According to DFT (PBEsol), lithium indium double tungstate in No. 15 (+3% shear deformation between [100] and [010]) has a ⟨d_NN⟩ of 1.886 Å, a shortest bond length from W to its first coordination sphere of 1.791 Å and a d_max from W to its first coordination shell of 2.203 Å.

According to DFT (PBE), KCu2VSe4 in No. 40 (under biaxial strain of -3% in the (100) plane, other dimensions fixed) has a ⟨d_NN⟩ of 2.465 Å, a shortest bond length from Se to its first coordination sphere of 2.293 Å and a d_max from Se to its first coordination shell of 2.412 Å.

At the DFT (PBEsol) level, TiGe3O8 in Immm (on the lattice of SiGe3O8) shows a ⟨d_NN⟩ of 1.856 Å and a mean distance d_avg of the 6 nearest atoms from the Ti site of 1.899 Å.

At the DFT (PBE) level, B1 silver monochloride (uniaxial strain ∥ [001]: +1.6%, transverse dimensions constant) shows a ⟨d_NN⟩ of 2.803 Å, a shortest bond length from Ag to its first coordination sphere of 2.803 Å and a d_max from Ag to its first coordination shell of 2.848 Å.

At the DFT (PBEsol) level, T1-phase sodium metaniobate (under biaxial strain of -4.5% in the (001) plane, other dimensions fixed) shows a ⟨d_NN⟩ of 2.014 Å, a shortest bond length from Na to its first coordination sphere of 2.225 Å and a d_max from Na to its first coordination shell of 2.867 Å.

According to DFT (LDA), Hf6C5 in No. 12 (constrained to the Nb6C5 lattice) has a ⟨d_NN⟩ of 2.167 Å and a mean distance d_avg of the 5 nearest atoms from the Hf site of 2.203 Å.

According to DFT (r2SCAN), a sheet of SbI3 (-0.8% biaxial strain in its plane) has a ⟨d_NN⟩ of 3.037 Å, an out-of-plane distance between the outermost atoms of 3.568 Å, a shortest bond length from Sb to its first coordination sphere of 3.037 Å and a d_max from Sb to its first coordination shell of 3.037 Å.

According to DFT (r2SCAN), BaSrHfTiO6 in No. 8 (uniaxial strain ∥ [001]: +2%, transverse dimensions constant) has a ⟨d_NN⟩ of 2.164 Å, a shortest bond length from Ba to its first coordination sphere of 2.846 Å and a d_max from Ba to its first coordination shell of 2.976 Å.

According to DFT (PBEsol), V4Zn5 in No. 139 (under biaxial strain of +1.6% in the (001) plane, other dimensions fixed) has a ⟨d_NN⟩ of 2.550 Å, a shortest bond length from V to its first coordination sphere of 2.521 Å and a d_max from V to its first coordination shell of 3.162 Å.

At the PBE+D3(BJ) level, Cu2TiP2Cl2 in No. 42 (constrained to the Cu2SiP2Cl2 lattice) shows a ⟨d_NN⟩ of 2.195 Å and a mean distance d_avg of the 4 nearest atoms from the Ti site of 2.283 Å.

At the DFT (PBEsol) level, MoCu in No. 129 (constrained to the TiCu lattice) shows a ⟨d_NN⟩ of 2.535 Å and a mean distance d_avg of the 14 nearest atoms from the Mo site of 2.810 Å.

According to DFT (PBEsol), a sheet of Sc2Se3 has a ⟨d_NN⟩ of 2.581 Å, an out-of-plane distance between the outermost atoms of 5.384 Å, an a of 3.791 Å, a unit cell dimension b of 9.325 Å and an avg. 1NN shell distance (Sc site) of 2.665 Å.

At the DFT (PBEsol) level, ordered AlP0.25As0.75 in No. 8 (under biaxial strain of -2.25% in the (001) plane, other dimensions fixed) shows a ⟨d_NN⟩ of 2.381 Å, a shortest bond length from As to its first coordination sphere of 2.403 Å and a d_max from As to its first coordination shell of 2.427 Å.

According to DFT (PBEsol), PZT 60/40 in No. 8 (uniaxial strain ∥ [100]: +2%, transverse dimensions constant) has a ⟨d_NN⟩ of 2.055 Å, a shortest bond length from Pb to its first coordination sphere of 2.388 Å and a d_max from Pb to its first coordination shell of 2.939 Å.

At the DFT (PBE) level, ordered Hf0.5Ti0.5W2 in No. 216 (+1.5% shear deformation between [001] and [110]) shows a ⟨d_NN⟩ of 2.808 Å, a shortest bond length from W to its first coordination sphere of 2.653 Å and a d_max from W to its first coordination shell of 2.684 Å.

According to DFT (PBEsol), HfZrTi2O8 in No. 44 (under biaxial strain of +1.6% in the (001) plane, other dimensions fixed) has a ⟨d_NN⟩ of 1.976 Å, a shortest bond length from Hf to its first coordination sphere of 2.080 Å and a d_max from Hf to its first coordination shell of 2.097 Å.